DFT results

Task: estimate the PET-MAD-S 1.6 (machine-learned potential) result for GePb3C3Sn [#6].
Answer: Hill shear modulus 33.98 GPa and Hill-averaged Young's modulus 87.57 GPa

Task: estimate the LDA result for Cd3SSe2 [#71].
Answer: Hill shear modulus 36.48 GPa, Hill-averaged Young's modulus 94.81 GPa, polycrystalline Poisson's ratio ν (Hill average) 0.299, aggregate compressional wave velocity V_P 4.291 km/s, polycrystalline transverse sound velocity 2.296 km/s and Debye temperature from elastic constants 276.4 K

Q: What does PBE give for In3P2As [#44] (remark: doubtful)?
A: The Hill shear modulus is 27.80 GPa, the Hill-averaged Young's modulus is 71.05 GPa, the polycrystalline Poisson's ratio ν (Hill average) is 0.278, the estimated Vickers hardness (empirical correlation) is 4.198 GPa, the aggregate compressional wave velocity V_P is 4.333 km/s and the polycrystalline transverse sound velocity is 2.404 km/s.

Q: What does PET-MAD-S 1.6 (machine-learned potential) give for Cd3F2Br4 [#139]?
A: The Hill shear modulus is 8.45 GPa, the Hill-averaged Young's modulus is 23.22 GPa, the elastic constant C11 is 44.67 GPa, the elastic constant C12 is 22.64 GPa, the elastic constant C13 is 11.78 GPa and the elastic constant C33 is 105.2 GPa.

Q: What does PBEsol give for Lu4Bi3P [#221] (remark: doubtful)?
A: The Hill shear modulus is 43.94 GPa, the Hill-averaged Young's modulus is 108.6 GPa, the elastic constant C11 is 170.8 GPa, the elastic constant C12 is 17.25 GPa, the elastic constant C44 is 29.69 GPa and the polycrystalline Poisson's ratio ν (Hill average) is 0.236.

Q: What does MACE-MPA-0 (machine-learned potential) give for ScY2AlO6 [#8]?
A: The Hill shear modulus is 40.27 GPa, the Hill-averaged Young's modulus is 104.4 GPa, the polycrystalline Poisson's ratio ν (Hill average) is 0.296, the aggregate compressional wave velocity V_P is 5.863 km/s, the polycrystalline transverse sound velocity is 3.154 km/s and the Debye temperature from elastic constants is 433.1 K.

Task: estimate the PET-OMat-S (machine-learned potential) result for Ru5Cu2Al7 [#123].
Answer: Hill shear modulus 91.08 GPa, Hill-averaged Young's modulus 231.3 GPa, elastic constant C11 261.0 GPa, elastic constant C12 128.0 GPa, elastic constant C13 114.9 GPa and elastic constant C33 268.0 GPa

Task: estimate the PBE result for cubic barium metastannate (in the unit cell of PbSnO3).
Answer: Hill shear modulus 99.29 GPa, Hill-averaged Young's modulus 247.2 GPa, elastic constant C11 300.3 GPa, elastic constant C12 91.85 GPa and elastic constant C44 96.14 GPa
In experiments on unstrained BaSnO3 (Pm-3m), the Young's modulus is 244 GPa (ceramic, 298 K, 95% dense). In experiments on unstrained BaSnO3 (cubic, Pm-3m), the shear modulus is 99.9 GPa (ceramic).

Q: What does PBE+D3 give for 6H-carborundum [#186] (P63mc symmetry prior to optimization)?
A: The Hill shear modulus is 194.6 GPa, the Hill-averaged Young's modulus is 450.2 GPa, the elastic constant C11 is 502.6 GPa, the elastic constant C12 is 105.4 GPa and the elastic constant C13 is 49.85 GPa.
Experimentally, it has a shear modulus of 183 GPa (α (mainly 6H), ceramic, pressureless sintered with B, residual graphite, density 3.163 g/cm3, ultrasonic wave speeds), a Young's modulus of 450 GPa (α (6H)), a C11 of 502 GPa (6H, single crystal), a C12 of 92 GPa (6H, 300 K, ultrasonic resonance) and a C13 of 52 GPa (6H).

Task: estimate the MACE-MPA-0 (machine-learned potential) result for Cs2K3AgO2Te [#115].
Answer: Hill shear modulus 9.93 GPa, Hill-averaged Young's modulus 25.66 GPa, elastic constant C11 34.82 GPa, elastic constant C12 9.50 GPa, elastic constant C13 13.46 GPa and elastic constant C33 45.96 GPa

Task: estimate the revPBE result for zinc telluride [#181].
Answer: Hill shear modulus 19.29 GPa, Hill-averaged Young's modulus 50.61 GPa, polycrystalline Poisson's ratio ν (Hill average) 0.312, aggregate compressional wave velocity V_P 3.516 km/s and polycrystalline transverse sound velocity 1.837 km/s
Experiment gives ZnTe (F-43m) a shear modulus of 23.5 GPa, a Young's modulus of 61.3 GPa (bulk sample, nanoindentation), a Poisson's ratio of 0.31 and a longitudinal speed of sound of 3.8 km/s (298 K).

Q: What does MACE-MPA-0 (machine-learned potential) give for Fe12Pt3Pd [I4/mmm]?
A: The Hill shear modulus is 44.25 GPa, the Hill-averaged Young's modulus is 121.5 GPa, the elastic constant C11 is 254.7 GPa, the elastic constant C12 is 75.03 GPa, the elastic constant C13 is 149.6 GPa and the elastic constant C33 is 183.4 GPa.